Compound & Space group & System & Functional & Remark & Result \\
\hline
HfTi2Zn3 & P4/mmm & neutral Hf-on-Ti antisite, 24-atom cell & GGA-PBEsol & - & calculated highest occupied to lowest unoccupied eigenvalue gap 0.000 eV \\
Ti$_{2}$NiAl & #139 & (100) surface plane, 8.2 Å thick & HSEsol & - & WF 4.27 eV \\
Pt$_{4}$Ni$_{4}$Ga & #139 & - & PET-OMat-S (machine-learned potential) & - & volume per atom 13.3 Å3/atom \\
PdNiGe & #189 & (10$\bar{1}$0) surface plane, 21.5 Å thick & HSE12s & - & WF 4.63 eV \\
ScHf$_{2}$NiCu$_{2}$Al$_{3}$ & #38 & neutral V$_{\mathrm{Cu}}$, 36 atoms/cell & HSE06 hybrid DFT & - & electronic DOS in a window of about ±0.4 eV centered on the Fermi energy 0.440 states/eV per atom \\
ScIn$_{2}$AlN$_{4}$ & #6 & - & GGA-PBEsol & doubtful & total (electronic + ionic) dielectric constant 12.0 \\
Ga$_{3}$PAs$_{2}$ & #9 & (010) surface plane, 5.9 Å thick & PBEsol+D3(BJ) & doubtful: it includes the strain energy of another functional's geometry & specific surface energy 1.08 J/m² \\
ordered Zr$_{0.8}$Ti$_{0.2}$In & #123 & (110) surface plane, 4.4 Å thick & GGA-PBEsol & - & specific surface energy 1.46 J/m² \\
Co9Ag7 & P3m1 & - & PBEsol+DMFT & - & maximum long-time d-shell magnetic moment in the paramagnetic phase 1.565 μ_B; highest instantaneous on-site magnetic moment of the d electrons 1.860 μ_B \\
Sr2OTe & Cmcm & Sb substituting for Te, 1 in 8 & SevenNet-0 (machine-learned potential) & - & ΔE$_{sub}$ 1.75 eV \\
Al$_{4}$Te$_{4}$BrClI$_{2}$ & #1 & - & EV93 & - & average electron effective mass 0.41 m₀ \\
K2NiF4-type Ca$_{2}$SiO$_{4}$ & #139 & (001) surface plane, 17.4 Å thick & HSE06 hybrid DFT & - & calculated band gap E$_{g}$ 4.09 eV \\